Calculated properties

With rev-vdW-DF2, we obtain for the band of the twist of SiH2 bonded to two Si (one mode per cell) at the reacting site before the step H* + H* → H2(g) (with both atoms from the first of two neighbouring top atoms that aren't dimerised (SiH-H and GeH-H); each site atom also has an outer H) on H-terminated Si(001)-(2×1) (in-plane cell area of 2.4 nm²) (remark: not checked against measurements) an infrared intensity per cell for polarization perpendicular to the surface of 0.0 km/mol.
Calculations on the band of the bend of OH bonded to Si (the 3rd highest in wavenumber of 3 such; 4 modes per cell) at the reacting site before the step O-H* + SiMe3Cl → O-SiMe3* + HCl on amorphous SiO₂ with a surface OH density of 4.1 nm⁻² (in-plane cell area of 1.5 nm²) with PBEsol (remark: not checked against measurements; one small patch, and a learned potential made the glass; rough, from few k-points) yield an infrared intensity per cell, sum of the two in-plane polarizations of 1000 km/mol.